First-principles data

tetragonal BiOI was studied in DFT (LDA) (remark: doubtful), where its direction-averaged hole mass mh (harmonic mean) equals 0.610 m_e.
Li₄H₃O₃Br (P2₁/m) was studied in DFT-PBE (remark: doubtful), where its direction-averaged hole mass mh (harmonic mean) equals 2.896 m_e.
A sheet of CrOCl (Pmmn) (2 layers) was studied in rev-vdW-DF2, where its direction-averaged hole mass mh (harmonic mean) equals 0.629 m_e and its largest local magnetic moment (spin contribution) equals 2.832 Bohr magnetons.
GeSb₂Se₂Te₂ (R3m) was studied in SCAN, where its direction-averaged hole mass mh (harmonic mean) equals 0.928 m_e.
Within PBE+D3, MgCdSi2As4 (I-4) is found to have a direction-averaged hole mass mh (harmonic mean) of 0.198 m_e and an E_mix (ref. MgSiAs₂ and CdSiAs₂, both I-42d) of -1.197 meV/atom.
SnSiGe₂S₈ (C2) was studied in r2SCAN+rVV10, where its direction-averaged hole mass mh (harmonic mean) equals 0.908 m_e.
Within rev-vdW-DF2, GeBi₂Te₄ (R3m) is found to have a direction-averaged hole mass mh (harmonic mean) of 0.287 m_e.
A free-standing 2D crystal of InAlS₃ (Cm) (number of layers: 3) was studied in PBE+D3(BJ), where its direction-averaged hole mass mh (harmonic mean) equals 0.513 m_e.
Within DFT-PBE, MgZnSiO₄ (Imma) is found to have a direction-averaged hole mass mh (harmonic mean) of 1.168 m_e, a Voigt–Reuss–Hill shear modulus of 91.82 GPa, a Young's modulus (Voigt–Reuss–Hill average) of 235.2 GPa, a Poisson's ratio (Voigt–Reuss–Hill average) of 0.281, a speed of sound (longitudinal, polycrystalline) of 8.293 km/s and a speed of sound (shear waves, polycrystal) of 4.580 km/s.
A free-standing 2D crystal of Sb₃GaSeS₃Te₂ (Cm) (1-layer) was studied in PBEsol+D3(BJ), where its direction-averaged hole mass mh (harmonic mean) equals 0.732 m_e.
Within DFT-r2SCAN, Al5In3P3As2Sb3 (Pm) is found to have a direction-averaged hole mass mh (harmonic mean) of 0.207 m_e and an E_mix (ref. In₈P₃As₂Sb₃ and Al₈P₃As₂Sb₃, both Pm) of 16.92 meV/atom.
Within DFT (LDA), Ga₅PAs₄ (R3m) is found to have a direction-averaged hole mass mh (harmonic mean) of 0.076 m_e.
A free-standing 2D crystal of Ge₂SSe (P2₁/m) (1-layer) was studied in rev-vdW-DF2, where its direction-averaged hole mass mh (harmonic mean) equals 0.287 m_e.
A sheet of AgP2SbSe6 (C2) (1 layer) was studied in r2SCAN+rVV10, where its direction-averaged hole mass mh (harmonic mean) equals 0.989 m_e.
Within DFT-PBE, ZnHgS₂ (Cm) is found to have a direction-averaged hole mass mh (harmonic mean) of 0.212 m_e.
Within PBE+D3(BJ), MnBi2Se2Te2 (R-3m) is found to have a direction-averaged hole mass mh (harmonic mean) of 0.110 m_e and a largest local magnetic moment (spin contribution) of 4.270 Bohr magnetons.
Within PBE+D3(BJ), a free-standing 2D crystal of Sb₂Te₃ (R-3m) (number of layers: 3) (remark: doubtful: the gap is so narrow that the bands may be inverted) is found to have a direction-averaged hole mass mh (harmonic mean) of 0.272 m_e.
Cs₅RbAu₂Ge₈ (Pm) was studied in DFT-PBEsol (remark: doubtful), where its direction-averaged hole mass mh (harmonic mean) equals 0.443 m_e.
Within PBEsol+D3(BJ), a free-standing 2D crystal of InGaSe₂ (P-3m1) (number of layers: 4) is found to have a direction-averaged hole mass mh (harmonic mean) of 1.649 m_e.
Within PW91, Y₂Al₃In₃N₈ (R-3m) is found to have a direction-averaged hole mass mh (harmonic mean) of 0.718 m_e.
A free-standing 2D crystal of SbBiSeTe₂ (R3m) (number of layers: 3) was studied in PBE+D3(BJ) (remark: doubtful: the gap is so narrow that the bands may be inverted), where its direction-averaged hole mass mh (harmonic mean) equals 0.315 m_e.
Within DFT-r2SCAN, a free-standing 2D crystal of ScGe₂SbS₅ (P3m1) (1-layer) is found to have a direction-averaged hole mass mh (harmonic mean) of 0.441 m_e.
Within GLLB-SC, wurtzite-derived Zn₃MoN₄ is found to have a direction-averaged hole mass mh (harmonic mean) of 1.460 m_e.
Ga₅AlAs₆ (C222) was studied in DFT-PBE, where its direction-averaged hole mass mh (harmonic mean) equals 0.070 m_e.
Within r2SCAN+D3(BJ), InGaSSe (R3m) is found to have a direction-averaged hole mass mh (harmonic mean) of 0.329 m_e.
AlInP₂ (P-4m2) was studied in DFT (LDA), where its direction-averaged hole mass mh (harmonic mean) equals 0.235 m_e and its E_mix (ref. AlP and InP, both F-43m) equals 10.87 meV/atom.
Within DFT-PBE, Na₂TaNbO₆ (R3) (remark: doubtful) is found to have a direction-averaged hole mass mh (harmonic mean) of 4.683 m_e.
Al₆PSb₃As₂ (Pm) was studied in DFT-PBEsol, where its direction-averaged hole mass mh (harmonic mean) equals 0.205 m_e and its E_mix (ref. Al₆PAs₅ and Al₆PSb₅, both Pm) equals 24.37 meV/atom.
Within DFT-PBE, MgZn₂Si₃N₆ (P31m) (remark: doubtful) is found to have a direction-averaged hole mass mh (harmonic mean) of 0.758 m_e.
Within DFT-PBEsol, Sc₃Al₂InN₆ (Cm) is found to have a direction-averaged hole mass mh (harmonic mean) of 0.357 m_e and an E_mix (ref. ScInN₂ and ScAlN₂, both Cm) of 13.05 meV/atom.
MgZn₃O₄ (Cm) was studied in DFT-PBEsol, where its direction-averaged hole mass mh (harmonic mean) equals 0.666 m_e.
LiCuInGaO4 (P3m1) was studied in DFT-r2SCAN (remark: doubtful), where its direction-averaged hole mass mh (harmonic mean) equals 4.495 m_e.